DFT results

WC predicts that LuAgO [P4/nmm] has a volume per atom of 16.9 A^3/atom. GGA-PBEsol gives W₂IrCu intermetallic [#69] a density of states N(E) averaged over approximately E_F ± 0.4 eV of 0.916 states/eV per atom. r²SCAN predicts that titanium nitride (Ti₄N₃) [#65] (ε_[010] = -1.5%, uniaxial) has a density of states N(E) averaged over approximately E_F ± 0.2 eV of 0.493 states/eV per atom, an energy difference ΔE with respect to the unstrained lattice of 2.249 meV atom⁻¹ and an applied uniaxial stress (σ > 0 for tension) of -4.587 GPa. GGA-PBEsol predicts that Au2HgPbTe4 [I-42m] (on the lattice of Au2HgGeTe4) has a density of states N(E) averaged over approximately E_F ± 0.2 eV of 0.297 states/eV per atom. LDA (VWN) gives Ag₂CaNi₂Si₄Sr [#21] a computed band-gap energy of 0.00 eV. r2SCAN+SOC predicts that titanium niobium molybdenum nitride (Ti₂NbMoN₄) [#187] has a density of states N(E) averaged over approximately E_F ± 0.2 eV of 0.608 states/eV per atom. HSE06+BSE gives magnesium zinc oxide (Mg₂ZnO₃) [#36] a n at 589 nm including e–h interaction of 1.867. HISS+SOC gives BeCd₂SeTe₂ [#44] a computed E_g (direct) of 1.867 eV. GGA-PBEsol predicts that Cu₂GeMgSe₄ [#121] has a volume per atom of 22.3 A^3/atom. vdW-DF3-opt1 gives wurtzite BeTe a computed band-gap energy of 2.14 eV. Experiment gives BeTe (F-43m) a band gap of 2.8 eV. evGW@r2SCAN predicts that AgCl₂Cs₂F₄Tl [#139] has a computed band-gap energy of 3.64 eV. DFT-LDA predicts that magnesium cadmium zinc telluride (MgCd₂ZnTe₄) [#160] has a computed band-gap energy of 0.68 eV. GGA-PBEsol gives Ag2BiGaTe4 [I-4] a C44 of -0.50 GPa. r2SCAN+D3(BJ) predicts that KSr2O6I [R-3] has a conduction-band effective mass of 0.60 m_0. r²SCAN gives francium scandium indium iodide (Fr₂ScInI₆) [#225] (lattice fixed to that of Fr₂YInI₆) (remark: without LO-TO splitting) a highest optical phonon frequency at Γ of 182 cm⁻¹. r²SCAN gives Ga₂NP [#160] (under biaxial strain of +1.5% in the (0001) plane) an out-of-plane strain ε_⊥ for the (0001) orientation of -0.675 %. r2SCAN-L predicts that Sc2SbAsO6 [R3m] (+1.6% biaxial strain in the (10-10) plane) has an energy difference ΔE with respect to the unstrained lattice of 2.665 meV atom⁻¹ and a mean in-plane stress σ_∥ (positive = tensile) of 2.049 GPa. optB88-vdW gives Y₂PdAl₆ intermetallic [#164] a density of states N(E) averaged over approximately E_F ± 0.2 eV of 0.470 states/eV per atom. GGA-PBEsol gives Cd₂Hg₂S₃Te [#160] a ΔH_f of -0.37 eV atom⁻¹. r2SCAN+D3(BJ) predicts that MgTi₂Cu₃ intermetallic [#123] has a density of states N(E) averaged over approximately E_F ± 0.2 eV of 0.578 states/eV per atom, a spin polarisation of the electronic states near the Fermi level of 1.08 % and a highest spin moment of any atom of 0.622 μ_B. LDA+U gives potassium cobalt oxide (KCoO₂) [#129] (under biaxial strain of -1% in the (001) plane) (remark: not the ground state) a computed band-gap energy of 0.78 eV. PET-OMat-S (machine-learned potential) predicts that AsCu₂Ni₂P [#99] has a lowest Γ-point phonon frequency excluding acoustic modes (imaginary reported as negative) of 73.59 cm⁻¹. GGA-PBEsol predicts that Cs2LiInCl6 [P-3m1] has a lowest Γ-point phonon frequency excluding acoustic modes (imaginary reported as negative) of 32.97 cm⁻¹, a direction-averaged optical dielectric constant of 2.992, a directionally averaged long-wavelength refractive index of 1.730 and a birefringence (n_e − n_o) of 0.006. r²SCAN predicts that Pb₅S₂SnTe₄ [#6] has a smallest first-neighbour distance of lead of 2.879 Å and a longest Pb–X distance (X = first-shell neighbor) of 3.454 Å. r²SCAN predicts that indium gallium antimonide (In₅GaSb₆) [#157] has a volume per atom of 34.1 A^3/atom. HSE gives MoRu3Ge2 [P4/mmm] (remark: without LO-TO splitting) a highest optical phonon frequency at Γ of 276 cm⁻¹. WC gives MgZrIrCo [F-43m] a volume per atom of 15.3 A^3/atom. r²SCAN gives Mg₃YAu₄ intermetallic [#123] a volumetric mass density of 10.31 g/cm³, an average nearest-neighbor distance of 2.883 Å, a unit cell dimension a of 4.732 Å, a c lattice constant of 6.834 Å and an average of the 14 shortest interatomic distances from the Au site of 3.113 Å. DD-r2SCANH predicts that strontium zirconium tin oxide (Sr₂ZrSnO₆) [#12] has a computed E_g (direct) of 7.001 eV. r2SCAN+rVV10 predicts that lanthanum nickel arsenide (LaNiAs) [#109] (lattice fixed to that of LaPtAs) has a computed band-gap energy of 0.00 eV. r²SCAN predicts that Mg3Cd3HfO8 [C2/m] has an avg. distance from Mg to its 6 NNs of 2.234 Å and an avg. distance from Cd to its 6 NNs of 2.299 Å. HSE predicts that francium molybdenum copper iodide (Fr₂MoCuI₆) [#225] (1.5 GPa) (remark: not the ground state) has a computed band-gap energy of 1.42 eV.